Relaxed structures from a DFT study of Cl on O's site next to Sr on Zr's site in ZrO2 (P21/c); on the O site with 3 Zr at a mean 2.09 Å

They can include metastable forms, forms that only their symmetry keeps from distorting, and reference structures, such as a clean host or a free molecule. Many lattices were held, and may come from another functional. Learned potentials proposed many of the starting structures, and made any amorphous part.

A supercell with the defect (1 Cl, 95 O, 1 Sr and 47 Zr atoms, charge -2, net moment 1 μB), relaxed in HSE06:
144
Lattice="-4.2917 -10.4497 -5.2508 4.2917 -10.4497 5.2508 -11.1685 5.2249 5.2802" pbc="T T T"
Zr -3.378 -10.223 -3.713
O -4.981 -9.107 -2.7
O -4.513 -11.783 -2.468
O -4.496 -6.57 -2.519
O -2.627 -14.762 -1.822
O -7.8 -9.572 -1.804
O -2.64 -9.567 -1.828
O -2.663 -4.398 -1.81
Zr -6.066 -10.67 -1.516
Zr -6.063 -5.451 -1.528
Zr -3.827 -13.27 -1.103
Zr -8.973 -8.055 -1.073
Zr -3.836 -8.066 -1.091
O -2.089 -17.379 -0.792
O -7.255 -12.188 -0.799
O -2.133 -12.165 -0.801
O -12.385 -6.971 -0.795
O -7.251 -6.97 -0.802
O -2.134 -6.941 -0.821
O -0.364 -9.119 -0.201
O -5.392 -14.389 -0.12
O -0.2 -14.365 -0.113
O -10.533 -9.186 -0.087
O -5.426 -9.187 -0.106
O -10.513 -3.971 -0.108
O -5.423 -3.973 -0.103
O -0.228 -3.961 -0.136
O -0.098 -19.455 0.049
O -4.94 -11.714 0.137
O -10.073 -6.496 0.145
O -4.934 -6.499 0.106
O -3.066 -13.946 0.812
O -3.119 -8.715 0.803
O -13.252 -3.543 0.826
O -8.23 -8.702 0.853
O -8.227 -3.469 0.859
O -3.112 -3.513 0.866
Zr -1.309 -18.055 1.107
Zr -6.499 -12.859 1.099
Zr -1.337 -12.831 1.093
Zr -11.646 -7.619 1.12
Zr -6.497 -7.623 1.112
Zr -1.354 -7.591 1.089
Zr -11.618 -2.41 1.127
Zr -6.473 -2.417 1.117
Zr -1.352 -2.403 1.077
Zr -4.248 -15.443 1.544
Zr 0.924 -15.427 1.528
Zr -4.257 -10.236 1.531
Zr 0.548 -9.989 1.536
Zr -9.39 -5.013 1.548
Zr -4.266 -5.023 1.535
Zr 0.908 -4.993 1.516
Zr -4.242 0.231 1.535
Zr -9.416 -10.237 1.569
O -2.543 -16.547 1.837
O -7.682 -11.334 1.823
O -2.545 -11.336 1.823
O -7.638 -6.053 1.787
O -2.533 -6.077 1.837
O -7.632 -0.871 1.827
O -2.518 -0.863 1.804
O -12.81 -6.117 1.857
O -5.817 -14.34 2.516
O -0.674 -14.336 2.496
O -10.953 -9.065 2.543
O -5.837 -9.116 2.509
O -10.939 -3.891 2.522
O -5.824 -3.896 2.526
O -0.666 -3.875 2.501
O -5.821 1.348 2.54
O -1.051 -9.037 2.59
O -5.371 -11.824 2.749
O -0.24 -11.789 2.74
O -5.334 -6.591 2.722
O -5.355 -17.029 2.774
O -10.507 -11.719 2.798
O -10.47 -6.562 2.768
O -0.186 -6.516 2.755
O -10.489 -1.362 2.761
O -5.341 -1.353 2.766
O 1.358 -9.457 3.316
O -8.652 -14.827 3.464
O -3.499 -14.802 3.459
O -8.678 -9.652 3.493
O -3.578 -9.657 3.483
O -8.655 -4.398 3.501
O -3.512 -4.365 3.466
O -8.63 0.869 3.455
Zr -6.927 -15.894 3.742
Zr -6.917 -10.699 3.711
Zr -12.077 -5.455 3.739
Zr -6.921 -5.481 3.742
Zr -1.778 -5.43 3.724
Zr -1.782 -10.67 3.752
Zr -12.068 -10.637 3.771
Zr -12.086 -0.234 3.75
Zr -6.897 -0.209 3.751
Zr -4.637 -8.058 4.123
Zr -9.8 -13.255 4.183
Zr -4.675 -13.285 4.174
Zr 0.462 -13.29 4.171
Zr -9.791 -8.033 4.161
Zr 0.418 -7.995 4.181
O -7.937 -7.202 4.234
Zr -9.817 -2.82 4.177
Zr -4.688 -2.85 4.172
Zr -9.846 2.412 4.17
O -2.925 -6.997 4.432
O -8.071 -1.744 4.407
O 2.159 -12.381 4.465
O -8.064 -12.208 4.453
O -2.962 -12.208 4.473
O -6.19 -9.244 5.135
O -6.23 -3.972 5.129
O -1.106 -9.177 5.199
O -5.713 -6.525 5.314
O -5.759 -11.736 5.384
O -0.637 -11.717 5.39
O -10.92 -11.648 5.403
O -0.669 -6.456 5.407
O -11 -6.449 5.366
O -5.786 -1.264 5.401
O -10.954 -1.229 5.369
O -10.846 3.883 5.515
O 1.257 -8.725 6.05
O -3.939 -8.704 6.086
O -9.038 -8.636 6.126
O -3.912 -3.507 6.069
O -9.203 -3.259 6.094
O -9.049 1.716 6.071
Zr -7.15 -7.83 6.283
Zr -2.215 -7.616 6.383
Cl -8.347 -5.696 6.417
Zr -7.384 -2.359 6.37
Zr -5.048 -10.288 6.811
Zr -5.132 -5.017 6.796
O -8.524 -11.325 7.069
O -3.364 -6.08 7.069
O -8.506 -0.81 7.096
O -6.538 -3.718 7.727
O -6.664 -9.203 7.766
O -6.121 -6.715 7.873
Sr -7.829 -5.317 9.081
